DFT results

* a-HfO2 slab with 6.7 surface OH per nm², reaction O-[C8H11O2Si]* + Hf(NMe2)4 → O-Hf(NMe2)3* + [C8H11O2Si]NMe2* (Hf(NMe2)4 = tetrakis(dimethylamido)hafnium) at a full inhibitor layer of trimethoxy(phenyl)silane (bound by SiPh(OMe)3 + H* → SiC8H11O2* + CH4O; 2.5 per nm²), less one molecule per cell,, slab cell with a surface area of 1.19 nm²: r2SCAN+rVV10 (remark: an unconfirmed saddle; one patch of a glass that a learned potential made; the reference layer relaxed to a lower form) reacting Si-N distance at the transition state 2.77 Å, reacting Hf-O distance at the transition state 2.81 Å, reacting Si-O distance at the transition state 1.72 Å, reacting Hf-N distance at the transition state 2.10 Å